Calculated properties

- Br2 adsorbed on bare Ru(0001), coverage 0.99 per nm², reacted: split into 2 × Br (on Ru), 1 Br-Br bond opened: RPBE shortest interfacial Br-Ru bond, adsorbate Br to substrate Ru 2.63 angstrom